With r²SCAN, we obtain for UPb (I4_1/amd) an average QTAIM atomic volume of U of 26.1 Å3 and an average QTAIM atomic volume of Pb of 32.6 Å3. With r²SCAN, we obtain for K5WO6 (C2/m) an average QTAIM atomic volume of K of 19.5 Å3, an average QTAIM atomic volume of W of 8.8 Å3 and an average QTAIM atomic volume of O of 16.2 Å3. Calculations on Cs2Pa2USe6 (C2/m) with r2SCAN+rVV10 yield an average QTAIM atomic volume of Cs of 38.9 Å3, an average QTAIM atomic volume of Pa of 22.4 Å3, an average QTAIM atomic volume of U of 22.7 Å3 and an average QTAIM atomic volume of Se of 38.0 Å3. With r²SCAN, we obtain for CsCO2N6 (P2_1/c) an average QTAIM atomic volume of Cs of 37.7 Å3, an average QTAIM atomic volume of C of 7.3 Å3, an average QTAIM atomic volume of O of 17.2 Å3 and an average QTAIM atomic volume of N of 12.3 Å3.